Simulation summary

Crystal, Symmetry, Method, Shear modulus G [GPa], E-modulus [GPa]
Y₂NiMnO₆ (yttrium nickel manganite), P2₁/c, r2SCAN, 93, 240
Sc₃IrAl₃Si₂, P6̄2m, r2SCAN, 89, 214
KHS2O7, P21/c, r2SCAN, 9, 22
GdPdZn, P6̄2m, r2SCAN+rVV10, 30, 82
BiSc5Te4, Immm, r2SCAN, 34, 87
Ga₃SiCN₃, Pmn2₁, r2SCAN, 133, 328
Sr3Ti3O8, P4/mmm, r2SCAN, 90, 224
MnCoAl₂, P4/mmm, r2SCAN, 100, 235
Sr₇W₄O₁₉, C2/m, r2SCAN, 52, 135
Sc₆As₅Te, C2/m, r2SCAN+rVV10, 61, 150
LiLaBi2, P4/nmm, r2SCAN, 25, 62
CaBi₂Se₄, R3̄m, r2SCAN+rVV10, 22, 56